Calculated properties

Calculations on the reaction OH* + NH3 → NH2* + H2O (surface group's replacement) on hydroxylated α-cristobalite SiO₂(101) (single silanols, 4.9 OH/nm²) (cell area 1.63 nm²) with r²SCAN+rVV10 yield a calculated thin-slab band gap including surface states before the reaction of 6.71 eV, a calculated HOMO–LUMO gap of the thin slab at the TS (including surface states) of 5.44 eV and a calculated E_LUMO − E_HOMO of the thin slab after the step (surface states counted, any volatile product removed) of 6.02 eV.
With HSE06-D3(BJ)//r²SCAN+rVV10, we obtain for the etch step (*NH)(*O)SiF2 + HF(g) → (*NH)SiF3 + *OH (HF breaking the Si-O back bond; once the site has reacted with 1 HF) on a-Si₂N₂O (1.7 NH₂ nm⁻², 3.4 OH nm⁻², 3.4 NH nm⁻²) (at the Si initially bonded to F at 1.58 and 1.60 Å, O at 1.62 Å and N at 1.68 Å, breaking its 1.62 Å bond, 1.18 nm² cell) (remark: one patch of a glass that a learned potential made; one site of one small amorphous model; the surface is metastable, as it has a lower form) a calculated band gap of the thin slab before the reaction step, including surface states of 5.13 eV, a highest occupied orbital energy of the initial slab on the absolute vacuum scale of -6.18 eV and a LUMO level of the slab before the etch step (E_vac = 0) of -1.05 eV.
With HSE06-D3(BJ)//r²SCAN+rVV10, we obtain for the reaction SiH3CH3(g) → SiH2CH3* + H* (dissociative adsorption; SiH2CH3 goes to the C atom and H to the Si atom) at two bonded surface atoms (bare Si and bare C) on otherwise H-passivated 4H-SiC (112̄0) surface (cell area 1.07 nm²) (remark: its k-points omit Γ, so the gap may be too wide) a calculated thin-slab band gap including surface states before the reaction of 2.69 eV, a top of the slab's occupied states referenced to vacuum before the step of -5.43 eV, a vacuum-aligned lowest empty level of the slab before the surface reaction of -2.74 eV, a calculated HOMO–LUMO gap of the thin slab at the TS (including surface states) of 3.17 eV and a calculated post-reaction bandgap of the thin slab with surface states included and the products still adsorbed of 4.53 eV.
Calculations on the etch step (*Si)3SiCl + H2O(g) → (*Si)3Si(OH) + HCl(g) (H2O replacing Cl) on Si(111):Cl (1 Cl per top Si) (cell area 1.15 nm²) with HSE06-D3(BJ)//r²SCAN+rVV10 (remark: its k-points omit Γ, so the gap may be too wide) yield a calculated band gap of the thin slab before the reaction step, including surface states of 1.76 eV, a highest occupied orbital energy of the initial slab on the absolute vacuum scale of -6.33 eV, a LUMO level of the slab before the etch step (E_vac = 0) of -4.57 eV, a calculated post-step slab gap (thin slab, incl. surface states, free of gaseous products) of 1.75 eV, an E_HOMO of the reacted slab (E_vac = 0, any gas product removed) of -6.24 eV and a lowest unoccupied eigenvalue of the reacted slab, referenced to the vacuum level, with no gas-phase products present of -4.49 eV.